DFT results

- H interstitial near the m-ZrO2(001)/a-SiO2 interface, distance to interface 2 = 6.8 Å, in a-SiO2, CN(O) = 1 at q = +1, CN(Si) = 1 at q = -1: HISS (remark: one site in one model; a metastable level in HSE06; the same calculation in HSE06 missed its lab check) trap energy above the monoclinic ZrO2 valence band, 0/-1 transition 4.46 eV